r2SCAN predicts that the complex formed by a F-on-O substitution and a F-on-O substitution in sinoite (Si2N2O) (charge 0, atom: F with 1 Si at 1.75 Å, part of the defect) has a Bader charge of F (ground state) of -0.89 e. HSE06 predicts that a Si dangling bond (three Si back bonds) near the interface of Al-doped HfO2/SiO2/Si(001) (0.7 Å into the Si from interface 1, the upper (001) face of Si against SiO2) (remark: one site in one model; this method failed its lab check) has a transition level above valence band of Si (+1/0) of 0.02 eV, a transition level below conduction band of Si (+1/0) of 1.10 eV, a transition level above valence band of amorphous SiO2 (+1/0) of 3.63 eV, a transition level below conduction band of amorphous SiO2 (+1/0) of 3.84 eV, a transition level above valence band of amorphous HfO2 (+1/0) of 3.39 eV and a transition level below conduction band of amorphous HfO2 (+1/0) of 2.17 eV. TASK on r2SCAN geometries gives 3C-SiC (F-43m) with Sb on 1.56% of the C sites (7.6×10²⁰ cm⁻³) (periodic array of neutral dopants, at the undoped r2SCAN lattice, no spin-orbit coupling) (remark: the same calculation in HSE06 missed its lab check) an optical effective mass of the electrons of 0.319 m_e and a unscreened plasma energy of 1.81 eV. transition-state theory on r2SCAN-D4//PBE0-D3(BJ) predicts that the gas-phase reaction SnH3(nPr) → SnH2 + C3H8 (remark: not checked against measurements) has a log10 of the high-pressure rate constant in s⁻¹ (200 °C) of -8.9, a log10 of the high-pressure rate constant in s⁻¹ (300 °C) of -5.0 and a log10 of the high-pressure rate constant in s⁻¹ (400 °C) of -2.2. optB88-vdW//rev-vdW-DF2 gives the reaction Ru(PhEt)* → Ru* + PhEt* on Ru(10-15) (PhEt: ethylbenzene) (remark: the same calculation in rev-vdW-DF2 missed its lab check; the barrier may be too low, as DFT didn't follow the whole path) an activation barrier from the adsorbed reactant of 0.91 eV. r2SCAN predicts that the complex formed by a P-on-Si substitution and a C vacancy defect in 4H-SiC (in its lowest form at each charge) (remark: not checked against measurements) has a lowest principal value of the elastic dipole (positive if it expands the crystal) (charge 0) of -18.7 eV, a middle principal value of the elastic dipole (positive if it expands the crystal) (charge 0) of -2.4 eV and a highest principal value of the elastic dipole (positive if it expands the crystal) (charge 0) of 12.4 eV. r2SCAN+rVV10 gives the reaction OH* + EtSH → SEt* + H2O (surface group's replacement) on amorphous SiO2 with a surface OH concentration of 4.1 per nm² (1.45 nm² cell) (remark: not checked against measurements; one patch of a glass that a learned potential made) an activation barrier (from the adsorbed state) of 1.83 eV, a transition-state energy (relative to the separated reactants) of 1.07 eV and a reverse barrier (from the adsorbed products) of 0.82 eV. ωB97M-V//ωB97X-D3(BJ) gives gaseous RuH2 (name: ruthenium dihydride) (remark: not checked against measurements; spin-contaminated) a vertical electron affinity of 0.46 eV.